DFT results

At the r2SCAN+rVV10 level, thortveitite-type Ge₂In₂O₇ shows a lowest optical phonon at the zone centre (negative if imaginary) of -38.83 cm⁻¹.
According to DFT-PBEsol, MnFe2Co2 in Fmmm (+2.25% biaxial strain in the (001) plane) has a longest distance from Fe to its first shell of neighbours of 2.474 Å and a strain normal to the (001) plane of -1.606 %.
According to CHGNet 0.3.0 (machine-learned potential), AlFeLa₂O₆ in P4/mmm has a volume of 11.7 Å³/atom.
At the DFT-PBEsol level, chalcopyrite In₀.₅Ga₀.₅P in I4̄2d (biaxial ε∥ = -1.5%, (001) plane) shows a lattice constant a of 5.582 Å, a lattice constant c of 11.41 Å, a density of 4.604 g/cm³, a mean distance to the nearest neighbour of 2.395 Å, a shortest distance from Ga to its first shell of neighbours of 2.352 Å and a longest distance from Ga to its first shell of neighbours of 2.352 Å.